{"formula": "tetragonal AgSn5Sb4", "sg": "I4/mmm", "case": "(100) face, 6.0 Å film", "xc": "r²SCAN", "work function [eV]": 4.3}
{"formula": "CsBF4", "sg": "Pnma", "case": "Ra substituting for Cs, 1 in 4", "xc": "HSE06", "computed largest energy gap near the Fermi level [eV]": 8.176, "computed energy gap between occupied and unoccupied states [eV]": 0.000}